Computed values

gaseous As(vinyl)3, name: trivinylarsine | binary-encounter-Bethe (BEB) theory on Hartree-Fock orbitals with an ωB97M-V threshold (remark: not checked against measurements) | σ_ion (total, electron impact, 70 eV): 18.3 Å² | σ_ion (total, electron impact, 100 eV): 17.6 Å² | σ_ion (total, electron impact, 200 eV): 13.6 Å² | σ_ion (total, electron impact, 500 eV): 7.82 Å² | σ_ion (total, electron impact, 1000 eV): 4.70 Å²